Computed values

amorphous InGaZnO4, In atom (with a share of the trapped electrons; neighbours O at 2.20, 2.26, 2.30 and 2.33 Å; nearest metal Zn at 2.67 Å; 1.78 Å from the defect) at an O vacancy holding one H (charge -1; as H on metal; the missing O was bonded to 1 In, 1 Ga and 1 Zn; nearest metals In at 1.8 Å, Zn at 1.9 Å, Ga at 2.1 Å, In at 2.7 Å and In at 3.5 Å) by r2SCAN meta-GGA (remark: a learned potential made the glass; it may ionize in a larger cell; metals trap two of the electrons, and in HSE06 such forms are almost never as stable as charge +1) => gain of s electrons in the atom's sphere (relative to the same atom without the defect) 0.18